Calculated properties

Q: What does ωB97M-V/SMD//B3LYP-D4 with no outer waters give for the uncharged aqueous species [Ba(C6H4O2)(H2O)6] (distorted dodecahedral, singlet, ligand bound by 2 phenolic O; ligand, in any protonation state: catecholate)?
A: The Wiberg bond index between Ba and the ligand's phenolic O is 0.04, the lowest Ba–OH2 Wiberg bond index is 0.03 and the Ba–H₂O Wiberg bond order (highest value) is 0.04.